Q: What does r2SCAN give for MgNiSn2 (Cmcm)?
A: The mean Bader charge (Mg) is 1.54 e, the mean Bader charge (Ni) is -0.93 e and the mean Bader charge (Sn) is -0.31 e.

Task: estimate the r2SCAN result for Ca2Pt7GaP3 (calcium platinum gallium phosphide) (No. 119).
Answer: mean Bader charge (Ca) 1.44 e, mean Bader charge (Pt) -0.50 e, mean Bader charge (Ga) 0.95 e and mean Bader charge (P) -0.11 e

Task: estimate the r2SCAN+rVV10 result for Ag3TiS4 (silver titanium sulfide) (No. 215).
Answer: mean Bader charge (Ag) 0.44 e, mean Bader charge (Ti) 1.71 e and mean Bader charge (S) -0.76 e

Task: estimate the r2SCAN result for KOs(PO4)2 (No. 148).
Answer: mean Bader charge (K) 0.91 e, mean Bader charge (Os) 2.54 e, mean Bader charge (P) 3.87 e and mean Bader charge (O) -1.40 e

Q: What does r2SCAN+rVV10 give for TaP4S4Cl5 (P-1)?
A: The mean Bader charge (Ta) is 2.52 e, the mean Bader charge (P) is 0.64 e, the mean Bader charge (S) is -0.59 e and the mean Bader charge (Cl) is -0.54 e.

Task: estimate the r2SCAN result for perovskite ScRhO3.
Answer: mean Bader charge (Sc) 2.10 e, mean Bader charge (Rh) 1.34 e and mean Bader charge (O) -1.15 e

Q: What does r2SCAN give for Zr2RuGe2 (zirconium ruthenium germanide) (No. 12)?
A: The mean Bader charge (Zr) is 1.46 e, the mean Bader charge (Ru) is -0.98 e and the mean Bader charge (Ge) is -0.97 e.

Q: What does r2SCAN give for Na4PaU3N8 (sodium protactinium uranium nitride) (No. 166)?
A: The mean Bader charge (Na) is 0.84 e, the mean Bader charge (Pa) is 2.50 e, the mean Bader charge (U) is 2.35 e and the mean Bader charge (N) is -1.61 e.

Task: estimate the r2SCAN result for ZnBeSe2 (zinc beryllium selenide) (No. 8).
Answer: mean Bader charge (Zn) 0.82 e, mean Bader charge (Be) 1.64 e and mean Bader charge (Se) -1.23 e

Task: estimate the r2SCAN+rVV10 result for C14H12O2S2 (P-1).
Answer: mean Bader charge (C) -0.07 e, mean Bader charge (H) 0.08 e, mean Bader charge (O) -1.33 e and mean Bader charge (S) 1.33 e

Task: estimate the r2SCAN+rVV10 result for C32H34B2N4O4 (No. 2).
Answer: mean Bader charge (C) 0.08 e, mean Bader charge (H) 0.11 e, mean Bader charge (B) 2.30 e, mean Bader charge (O) -1.44 e and mean Bader charge (N) -1.26 e

Task: estimate the r2SCAN result for CoMnS4 (cobalt manganese sulfide) (No. 14).
Answer: mean Bader charge (Co) 0.88 e, mean Bader charge (Mn) 1.27 e and mean Bader charge (S) -0.54 e

Task: estimate the r2SCAN result for Tb5Au2Sb (terbium gold antimonide) (No. 140).
Answer: mean Bader charge (Tb) 1.31 e, mean Bader charge (Au) -2.22 e and mean Bader charge (Sb) -2.02 e

Task: estimate the r2SCAN result for LiCa3RuO6 (lithium calcium ruthenium oxide) (No. 167).
Answer: mean Bader charge (Li) 0.90 e, mean Bader charge (Ca) 1.58 e, mean Bader charge (Ru) 2.04 e and mean Bader charge (O) -1.28 e

Task: estimate the r2SCAN result for Ca2Ag4F9 (calcium silver fluoride) (No. 15).
Answer: mean Bader charge (Ag) 0.89 e, mean Bader charge (Ca) 1.68 e and mean Bader charge (F) -0.77 e

Q: What does r2SCAN give for the Hf-Ta-Mn compound HfTa3Mn8 (No. 156)?
A: The mean Bader charge (Hf) is 1.33 e, the mean Bader charge (Ta) is 0.55 e and the mean Bader charge (Mn) is -0.37 e.

Task: estimate the r2SCAN result for the Ba-Ag-Au compound Ba3Ag2Au3 (No. 63).
Answer: mean Bader charge (Ba) 1.29 e, mean Bader charge (Ag) -0.45 e and mean Bader charge (Au) -0.99 e

Task: estimate the r2SCAN result for AcPtAl2Ge (actinium platinum aluminum germanide) (No. 107).
Answer: mean Bader charge (Ac) 1.67 e, mean Bader charge (Pt) -3.24 e, mean Bader charge (Al) 1.56 e and mean Bader charge (Ge) -1.56 e

Task: estimate the r2SCAN result for the Mn-Au-Zn compound Mn2Au4Zn3 (No. 12).
Answer: mean Bader charge (Mn) 0.93 e, mean Bader charge (Au) -0.78 e and mean Bader charge (Zn) 0.42 e

Task: estimate the r2SCAN result for magnesium metaphosphate (MgP2O6) (No. 15).
Answer: mean Bader charge (Mg) 1.79 e, mean Bader charge (P) 3.89 e and mean Bader charge (O) -1.60 e

Q: What does r2SCAN+U give for BaNi(PO4)2 (P-3)?
A: The mean Bader charge (Ba) is 1.71 e, the mean Bader charge (Ni) is 1.69 e, the mean Bader charge (P) is 3.86 e and the mean Bader charge (O) is -1.39 e.

Task: estimate the r2SCAN result for UCoGe (uranium cobalt germanide) (No. 194).
Answer: mean Bader charge (U) 1.42 e, mean Bader charge (Co) -0.48 e and mean Bader charge (Ge) -0.94 e

Q: What does r2SCAN give for the Ca-Ni-Pd-Ga compound CaNiPd2Ga4 (No. 166)?
A: The mean Bader charge (Ca) is 1.40 e, the mean Bader charge (Ni) is -0.29 e, the mean Bader charge (Pd) is -0.86 e and the mean Bader charge (Ga) is 0.15 e.

Q: What does r2SCAN+rVV10 give for BaZnAs2 (I4/mmm)?
A: The mean Bader charge (Ba) is 1.30 e, the mean Bader charge (Zn) is 0.51 e and the mean Bader charge (As) is -0.90 e.

Q: What does r2SCAN+rVV10 give for LiTlUTe3 (Cmcm)?
A: The mean Bader charge (Li) is 0.86 e, the mean Bader charge (Tl) is 0.54 e, the mean Bader charge (U) is 1.77 e and the mean Bader charge (Te) is -1.06 e.

Q: What does r2SCAN+U give for CsMnHP3O10 (No. 5)?
A: The mean Bader charge (Cs) is 0.94 e, the mean Bader charge (Mn) is 1.99 e, the mean Bader charge (H) is 0.67 e, the mean Bader charge (P) is 3.88 e and the mean Bader charge (O) is -1.52 e.

Task: estimate the r2SCAN result for the Sc-Zr-Pd compound ScZrPd (No. 99).
Answer: mean Bader charge (Sc) 1.45 e, mean Bader charge (Zr) 0.27 e and mean Bader charge (Pd) -1.63 e

Task: estimate the r2SCAN+U result for Ba2MnSi2O7 (P-421m).
Answer: mean Bader charge (Ba) 1.65 e, mean Bader charge (Mn) 1.51 e, mean Bader charge (Si) 3.30 e and mean Bader charge (O) -1.63 e

Q: What does r2SCAN give for YZr2Cu4Ge4 (Immm)?
A: The mean Bader charge (Y) is 1.62 e, the mean Bader charge (Zr) is 1.53 e, the mean Bader charge (Cu) is -0.24 e and the mean Bader charge (Ge) is -0.93 e.

Q: What does r2SCAN give for SrYAg2 (P4/mmm)?
A: The mean Bader charge (Sr) is 1.27 e, the mean Bader charge (Y) is 1.60 e and the mean Bader charge (Ag) is -1.44 e.

Task: estimate the r2SCAN+U result for Cu2Mg3(AsO4)3 (C2/c).
Answer: mean Bader charge (Cu) 0.93 e, mean Bader charge (Mg) 1.78 e, mean Bader charge (As) 2.86 e and mean Bader charge (O) -1.32 e

Q: What does r2SCAN+rVV10 give for K4HfTe4 (P42/nmc)?
A: The mean Bader charge (K) is 0.80 e, the mean Bader charge (Hf) is 1.71 e and the mean Bader charge (Te) is -1.23 e.